First-principles data

crystal & system & method & shortest C-Mo contact [angstrom] & Q$_{Bader}$ of solute C [e] & Voronoi atomic volume at the carbon solute [Å^3] \\
\hline
interstitial C impurity at a Σ17 asymmetric high-angle grain boundary in bcc Mo (61.9°, (1 -5 5)/(-7 -1 1)) & rank 27 among 64 sites, lowest MLIP energy first, solute density 0.71 nm⁻² & r²SCAN & 2.04 & -1.39 & 11.8 \\